[r2SCAN] SrEuAmNbO6 (P-1, no. 2): absolute value of the spin moment μ_S at the Eu site (SOC included) = 6.52 μ_B, absolute value of the spin moment μ_S at the Am site (SOC included) = 5.27 μ_B, total m_s (with SOC) = 12.80 μB per formula unit
[r2SCAN+U] La4NiCo3O12 (P-1): saturation magnetisation μ_0M_s = 0.35 T
[r2SCAN] AgAlS2 (P3m1): bulk modulus K = 84 GPa
[r2SCAN+U] MnWO4 (I-4m2, no. 119): average Bader volume per Mn atom = 12.0 Å³, average Bader volume per W atom = 8.5 Å³, average Bader volume per O atom = 14.9 Å³
[r2SCAN] Ba2MgPtO6 (Fm-3m, no. 225): Pt–O nearest-neighbor distance = 1.96 Å, Mg–O nearest-neighbor distance = 2.09 Å, Ba–O nearest-neighbor distance = 2.86 Å
[r2SCAN+rVV10] PbS3 (P2_1/m, no. 11): second-order elastic constant C44 = 19.4 GPa, second-order elastic constant C55 = 6.9 GPa, second-order elastic constant C66 = 15.2 GPa, second-order elastic constant C15 = -0.4 GPa, second-order elastic constant C25 = -3.6 GPa, second-order elastic constant C35 = -2.0 GPa
[r2SCAN+rVV10] KLiThS3 (Cmcm, no. 63): second-order elastic constant C44 = 6.4 GPa, second-order elastic constant C55 = 31.6 GPa, second-order elastic constant C66 = 18.3 GPa
[r2SCAN] Rb5SbO4F2 (Amm2, no. 38): CBM effective mass = 0.56 mₑ
[r2SCAN] LaCo3 (R-3m): reflectance at 450 nm = 57 %, reflectance at 550 nm = 57 %, reflectance at 633 nm = 54 %, reflectance at 650 nm = 54 %
[r2SCAN] Y3Pt7Ag2 (R-3m): Pt–Pt nearest-neighbor distance = 2.65 Å, Pt–Ag nearest-neighbor distance = 2.76 Å, Y–Pt nearest-neighbor distance = 3.05 Å, Y–Ag nearest-neighbor distance = 3.13 Å
[r2SCAN+rVV10] PaTe3 (P21/m): average Bader volume per Pa atom = 21.9 Å³, average Bader volume per Te atom = 36.0 Å³
[r2SCAN] MgAl2 (P6_3/mmc, no. 194): average Bader volume per Mg atom = 7.1 Å³, average Bader volume per Al atom = 24.0 Å³
[r2SCAN+U+rVV10 shifted to the HSE06 gap] CsNiVBr6 (C2, no. 5): refractive index n (λ → ∞) = 1.85, ε_∞ = 3.43, real refractive index (589 nm) = 1.92, long-wavelength Δn = 0.048, Δn(589 nm) = 0.071, direct absorption onset at α = 1 μm⁻¹ = 2.65 eV
[r2SCAN] Mg2PtBi (P4/mmm, no. 123): reflectance at 450 nm = 68 %, reflectance at 550 nm = 80 %, reflectance at 633 nm = 81 %, reflectance at 650 nm = 81 %
[r2SCAN] ZnO (P4_2/mnm, no. 136): ab-plane hole mass = 2.6 mₑ, hole eff. mass (c direction) = 0.46 mₑ [lab value: ZnO (wurtzite, P63mc): hole mass 0.59 m_e (in the basal plane, B valence band), hole mass 0.59 m_e (along c, 300 K)]
[r2SCAN] Mg4Ag3Au (R-3m): λ_dip (reflectance) = 660 nm, reflectivity at the bottom of the spectral dip = 70 %
[r2SCAN] Hf3Pd2Cu (P4/mmm, no. 123): V_zz(Pd) = -2.36 ×10²¹ V/m², Pd quadrupolar asymmetry parameter η_Q = 0.00, absolute value of the nuclear quadrupole coupling constant of palladium = 37.7 MHz, highest pure quadrupole resonance frequency of palladium = 11.3 MHz, V_zz(Cu) = 2.34 ×10²¹ V/m², Cu quadrupolar asymmetry parameter η_Q = 0.00
[r2SCAN+rVV10] K4OSe (P2_1/c, no. 14): density of states effective mass for electrons = 0.37 mₑ, conduction band effective density of states N_c at 300 K = 5.6e+18 cm⁻³, energy offset of the second conduction band from the first = 1.78 eV, effective mass of a hole (m*_h) = 5.9 mₑ, effective hole mass for density of states calculations = 5.1 mₑ, effective density of states for holes at T = 300 K = 2.9e+20 cm⁻³
[r2SCAN] Ag4Au8Si (Pmm2, no. 25): reflectance at 450 nm = 53 %, reflectance at 550 nm = 81 %, reflectance at 633 nm = 84 %, reflectance at 650 nm = 84 %
[r2SCAN] TiWB (Fmmm): cell volume per atom = 12 Å³ per atom
[r2SCAN+rVV10] C8H8Cl2O4S (P-1): convex hull distance ΔE_hull = 295 meV/atom, cohesive energy E_c = 4.60 eV/atom, density = 1.80 g/cc
[r2SCAN] SrAlSi (I4_1md, no. 109): average Bader volume per Sr atom = 19.5 Å³, average Bader volume per Al atom = 16.4 Å³, average Bader volume per Si atom = 37.3 Å³
[r2SCAN] Y6MgIn3 (P21/m): average Bader volume per Y atom = 21.7 Å³, average Bader volume per Mg atom = 30.1 Å³, average Bader volume per In atom = 39.9 Å³
[r2SCAN] LaNi2In5 (Immm, no. 71): Ni–In nearest-neighbor distance = 2.51 Å, La–Ni nearest-neighbor distance = 3.46 Å